* AlLaSSe (Pm): HISS computed band gap 1.75 eV
* I6Pb2Zn (P-31m): DSH computed band gap 3.59 eV
* Hg4MgS5 (I-4m2): HSE06 computed band gap 0.98 eV
* BrCl2Rb (P63/mmc): HSE06 computed band gap 3.80 eV